Calculated properties

Task: estimate the r²SCAN+rVV10 with HSE06 band edges result for In_Ga in GaInS3 [Cmc21, #36].
Answer: (+/0) defect level above the top of the valence band 0.10 eV and (+/0) defect level below the bottom of the conduction band 2.67 eV

Task: estimate the r²SCAN with HSE06 band edges result for Tb on Cu's site in CuBSeS [Cc] (in the growth that favours it most) (remark: further charges may be stable).
Answer: formation energy (EF = Eg/2) 4.99 eV